At the r2SCAN+rVV10 level, the reaction [C2H5S]* + Mo(CO)6 → [C2H5S]Mo(CO)5* + CO at a full inhibitor layer of ethanethiol (bound by EtSH + OH* → C2H5S* + H2O; 4.5 per nm²), less one molecule per cell, on a-Al2O3 with an OH site density of 7.2 sites/nm² (A = 1.11 nm² per cell) (remark: one patch of a glass that a learned potential made; the slab has a lower form) shows a d(Mo–S) of the reacting pair at the TS of 3.16 angstrom and a d(Mo–C) of the reacting pair at the TS of 2.87 angstrom.